Q: What does LDA on r2SCAN+rVV10 geometries give for a shorted capacitor of polar (Pca21) HfO2 (111) between Ni(111) electrodes (6 cation planes thick, fcc Ni strained to fit the film, abrupt single-domain model, polarization counted from cubic fluorite) (remark: not checked against measurements)?
A: The out-of-plane electric field in the film (negative if it opposes the polarization) is 0.1 MV/cm.

Task: estimate the GGA-PBEsol result for the band of the up-and-down vibration of H bonded to three Mo (mixed with the in-plane vibration of H bonded to three Mo; one mode per cell) at the reacting site after the step H2S → SH* + H* (H2S dissociates at a bond to H) on Mo(110) covered by half a monolayer of O in 3-fold hollow sites with (2×1) periodicity (1.1 nm² cell) (remark: not checked against measurements; the product may have lower forms).
Answer: infrared intensity (per cell, field normal to the surface) 0.3 km/mol

Task: estimate the LAK with a full core hole on r2SCAN geometries result for an O atom (neighbours Ga at 1.89 Å (which has 3 O), Zn at 1.93 Å (4 O), In at 2.11 Å (5 O); 3.18 Å from the defect) at an O vacancy (charge 0; the missing O was bonded to 2 In, 1 Ga and 1 Zn; nearest metals Zn at 1.7 Å, Ga at 1.7 Å, In at 2.6 Å, In at 3.0 Å and In at 3.7 Å) in a-In–Ga–Zn–O with cation ratio In:Ga:Zn = 3:2:1 (1 eV broadening, energy scale calibrated to ZnO's measured peak) (remark: such values missed their lab check; a learned potential made the glass).
Answer: peak energy of the O K-edge absorption (5th of 5 peaks) 544.4 eV

Q: What does HSE06 ΔSCF on r2SCAN+rVV10 geometries give for an F atom (in C4F5; bonded to C; F-C 1.33 Å; one of 4 alike) of reacted hexafluorobutadiene (split into C4F5 (on O) and F (on Hf)) on aminated monoclinic HfO2(001), with 3.8 bridging NH2 and 3.8 bridging OH per nm² (coverage 0.95 per nm²) (remark: its lab check passed, but had no case like this; the surface is metastable, as it has a lower form; other products may be lower)?
A: The core-level F 1s binding energy (from the vacuum level of the adsorbate-free surface, calibrated to one measured line) is 692.42 eV.